Simulation summary

DFT-r2SCAN run on In-Ga-Zn oxide (amorphous, 3:1:2 metal atomic ratio), O atom (bonded to 3 In and 1 Zn; 3.21 Å from the defect) at interstitial H (charge +1; as a hydroxyl; nearest metals Zn at 2.4 Å, In at 2.5 Å, In at 2.7 Å, Ga at 3.0 Å and In at 3.0 Å) (remark: such values missed their lab check; a learned potential made the glass) finished: ¹⁷O quadrupolar coupling constant C_Q = 2.98 MHz, asymmetry ηQ of the quadrupole coupling tensor = 0.85
DFT-HSE06 run on wurtzite Al0.75Sc0.25N with 8.33% Ga on the cation sublattice, stress-free, Al32Sc12Ga4N48 SQS supercell, one configuration (remark: not checked against measurements) finished: cell parameter a = 3.225 Å, lattice parameter c = 5.025 Å
PBEsol + a Boltzmann-Landauer line model run on polycrystalline fcc copper wire with 1 nm of insulating liner, trench twice as deep as wide, 295 K, diffuse walls, grain length a third of the conductor's width (remark: not checked against measurements; some of the line model's inputs missed their lab checks; the grain boundaries' resistance may not be converged; the grain boundaries' resistance may depend on the cell) finished: line resistance (12 nm trench width) = 511 Ω/μm
harmonic transition-state theory on optB88-vdW//rev-vdW-DF2 run on CH3N(C)CH2* -> CH2N(C)CH2* + H* on δ-Ni2Si(100) with Ni termination, in the b < a < c setting (remark: the same calculation in rev-vdW-DF2 missed its lab check on barriers) finished: decadic logarithm of the forward rate coefficient in s⁻¹ at 200 °C = 3.1, decadic logarithm of the forward rate coefficient in s⁻¹ at 300 °C = 4.8, decadic logarithm of the forward rate coefficient in s⁻¹ at 400 °C = 5.9, log10(k_rev/s⁻¹) at 300 °C, per site at unit coverages = 8.4
DFT-r2SCAN run on F-43m InP host with sulfur incorporated at 3.7% of the phosphorus lattice positions (7.3×10²⁰ cm⁻³), neutral dopant repeated periodically, cell clamped at the dopant-free r2SCAN+rVV10 lattice, SO coupling ignored (remark: the same calculation in HSE06 missed its lab check) finished: calculated doping-induced band gap change between the host-like band edges = -0.079 eV
scalar-relativistic Hartree-Fock run on isolated neutral Ge–Hf atom pair, collision treated classically, repulsive wall only, lowest state found, as a function of relative translational energy (remark: not checked against measurements) finished: MTCS at 100 eV = 4.64 Å², MTCS at 300 eV = 2.93 Å², MTCS at 1000 eV = 1.65 Å², MTCS at 3000 eV = 0.927 Å²
r2SCAN+rVV10 run on amorphous TiO2, reaction Ti-O + HF → Ti-F + H-O of one molecule with one Ti-O bond, at one 1.78 Å bond picked for a low transition state, with the attacked Ti bonded to 5 O, and the leaving O to 2 Ti at an angle of 131° to the bond, at the transition state (remark: a learned potential made the glass; other bonds change too; the attacked bond doesn't fully break) finished: imaginary wavenumber ν̃‡ with the spectator glass atoms fixed = 344 1/cm, distance between the attacked Ti and the leaving O = 1.87 Å, distance of the molecule's fluorine atom from the attacked titanium atom = 2.46 Å, F–H distance (F from the molecule, H the transferred atom) = 1.16 Å, O···H distance (leaving atom to transferred atom) = 1.21 Å
DD-PBE0 on r2SCAN geometries run on Zn atom dissolved interstitially in amorphous Al3O3N, charge state q = 0, lowest-energy site per supercell, averaged over supercells (remark: not checked against measurements; a learned potential made the glass) finished: solution energy relative to a free Zn atom = 1.09 eV
ωB97M-V//ωB97X-D3(BJ) run on gas-phase reaction in which the acetylacetonate complex Rh(acac)(CO) oxidatively adds CH3OH to afford RhH(CH3O)(acac)(CO), acac: acetylacetonate finished: Eckart-barrier tunneling enhancement factor at the highest saddle point at 100 °C = 2, Eckart-barrier tunneling enhancement factor at the highest saddle point at 200 °C = 1.5, Eckart-barrier tunneling enhancement factor at the highest saddle point at 300 °C = 1.4, Eckart-barrier tunneling enhancement factor at the highest saddle point at 400 °C = 1.3
r2SCAN ΔSCF on r2SCAN+rVV10 geometries run on amorphous Al2O3 with 7.2 OH per nm², Si atom (bonded to N and 3 C) of intact adsorbed SiMe3(NMe2), coverage 0.90 per nm² (remark: not checked against measurements; one small patch, and a learned potential made the glass; the surface is metastable, as it has a lower form) finished: EB(Si 2p3/2) − EB(Si 2p3/2, Si bonded to N and 3 C in SiMe3(NMe2) gas) = 0.46 eV, initial-state part of the Si 2p3/2 shift (relative to Si bonded to N and 3 C in gaseous SiMe3(NMe2)) = 1.24 eV, final-state (screening) part of the Si 2p3/2 shift (relative to Si bonded to N and 3 C in gaseous SiMe3(NMe2)) = -0.78 eV
r2SCAN+rVV10 run on S-adsorbed NiAl(110) (θ = 8.7 S/nm², initially adsorbate-free surface), 0.92 nm² surface cell (remark: a rebuilt layer, which a real surface needn't reach) finished: mean Bader charge (added S bonded to 2 Al and 2 Ni) = -1.17 e, mean S-Ni bond length (added S bonded to 2 Al and 2 Ni) = 2.310 Å, mean S-Al bond length (added S bonded to 2 Al and 2 Ni) = 2.370 Å
optB88-vdW//rev-vdW-DF2 run on the reaction C2H5* → CH3* + CH2* on Al-terminated Al3Ta(110) (remark: not checked against measurements) finished: reaction energy E_rxn, non-interacting separate adsorbates = 0.12 eV
DD-r2SCAN + one-dimensional multiphonon theory with HSE06 coupling run on wurtzite GaN (P63mc), Li on Ga's site next to interstitial H, net spin 1 μB at charge 0 and 0 μB at charge -1 (remark: from an extrapolated curve; near or past the s-wave limit, so it only shows fast capture; such values missed their lab check badly, and real capture can be far faster) finished: hole capture cross-section σp at 300 K via direct multiphonon emission, defect charge q = -1 before capture = 5.3e-13 cm²
ωB97M-V//ωB97X-D3(BJ) run on gaseous Si(OMe)2, name: dimethoxosilicon finished: spin degeneracy of the electronic ground state = 1
transition-state theory on r2SCAN+rVV10 run on clean (0001) facet of Ru, HfCl4 adsorbed on a full inhibitor layer of HCOOH (bound by HCOOH → CHO2* + ½ H2; 7.6 per nm²), less one molecule per cell,, 1.57 nm² supercell (remark: not checked against measurements; the inhibitors move aside, over an unknown barrier; with estimated vibrations) finished: Arrhenius activation energy for molecular desorption (250 °C) = 2.00 eV, log10(A_des / s⁻¹) for molecular desorption at 250 °C = 17.0, 150 °C rate constant for desorption as the intact molecule, as log10(k/s⁻¹) = -6.9, 250 °C rate constant for desorption as the intact molecule, as log10(k/s⁻¹) = -2.3, 350 °C rate constant for desorption as the intact molecule, as log10(k/s⁻¹) = 0.8
DD-r2SCAN run on zinc-blende GaAs (F-43m), As on Ga's site, net spin 0 μB at charge +2 and 1 μB at charge +1 (remark: such values missed their lab check) finished: vertical photoluminescence energy for electron capture at charge +2 = 0.77 eV, vertical excitation energy from the defect level to the CBM, initial charge state +1 = 1.09 eV, vertical emission energy for radiative capture of a hole by the defect in charge state +1 = 0.26 eV, Franck-Condon photoionization energy for hole release from charge +2 = 0.58 eV